Simulation summary

Within r2SCAN+SOC, ZrIrIn5 (P4/mmm, tetragonal) is found to have a density of states within about 0.4 eV of the Fermi level of 0.403 states/eV per atom.
Cs3RbSe12 (P1, triclinic) was studied in HSE06, where its energy of mixing from CsSe3 and RbSe3 in the P-1 structure equals 0.872 meV/atom.